Computed values

Formula; System; Theory; Remark; Result
(101) surface of α-cristobalite SiO2 with 4.9 F/nm²; ligand transfer F* + AlCl2(CH3) → Cl* + AlFCl(CH3), which hands Cl to a top Si atom (originally bonded to 3 O and 1 F), cell area 1.63 nm²; ωB97M-V//r2SCAN+rVV10 with a CCSD(T) cluster correction; "r2SCAN+rVV10 missed its lab check on barriers; a higher saddle may lie on the way"; "Ea from the adsorbed state 0.98 eV; relative energy of the transition state, with the separated reactants as zero 0.34 eV; reverse activation barrier relative to the adsorbed products 0.29 eV; overall barrier including desorption (largest rise from any state to a later one) 0.98 eV"
amorphous form of InGaZnO4; O atom (neighbours Ga at 1.81 Å (which has 4 O), In at 2.12 Å (6 O), In at 2.32 Å (6 O)), sample 5, generated by quenching, no defect introduced, smeared by 1 eV, energy axis anchored to the peak position measured for ZnO; LAK with a full core hole on r2SCAN geometries; "not checked against measurements; a learned potential made the glass"; "O K-edge absorption cross section at the 1st of 4 peaks 0.90 Mb; O K-edge XAS peak cross-section (peak 2 of 4) 0.84 Mb; σ_abs at the 3rd of 4 O K-edge peaks 0.43 Mb; O K-edge XAS intensity at the top of peak 4 of 4 (as a cross section) 0.44 Mb"
elementary step CH2CHCHCH2* + * → CH2CHCHCH* + H* on Ru(10-15); -; harmonic transition-state theory on rev-vdW-DF2; this method missed its lab check on barriers; "log₁₀ of the forward rate constant kf (s⁻¹) at 200 °C 4.3; log₁₀ of the forward rate constant kf (s⁻¹) at 300 °C 5.8; log₁₀ of the forward rate constant kf (s⁻¹) at 400 °C 6.8; log10(k_rev/s⁻¹) at 300 °C, per site at unit coverages 6.5; common logarithm of the reaction probability per molecule striking the surface from the gas at 300 °C 0.0"
MoO2Cl2 adsorbed on fluorinated monoclinic HfO2(001) with 7.6 bridging F per nm²; adsorbed as the whole molecule, 0.95 per square nanometre; RPA@PBEsol//r2SCAN+rVV10; "not checked against measurements; partly dissociated, with a bond stretched by over 18%; one of several forms of this termination; the surface is metastable, as it has a lower form"; adsorbate binding energy Eb (more negative = stronger binding) -1.94 eV
splitting of C2H5* into co-products CH3* and CH2* on the (110) face of molybdenum; -; r2SCAN+rVV10//rev-vdW-DF2; the same calculation in rev-vdW-DF2 missed its lab check; forward activation barrier from the adsorbed reactant 1.35 eV
Cl-covered Si(001)-2×1 with rebonded SB steps; reaction GeH2(g) + Cl* → GeH2Cl* (insertion in a surface bond) at a surface Si atom that is rebonded to a step, surface supercell of 4.73 nm²; transition-state theory on HSE06-D3(BJ)//r2SCAN+rVV10 with a ωB97M-V cluster correction; not checked against measurements; "log₁₀ of the first-order rate constant for reaction from the adsorbed state, in s⁻¹, at 800 °C 6.9; log₁₀ of the first-order rate constant for reaction from the adsorbed state, in s⁻¹, at 1000 °C 7.9"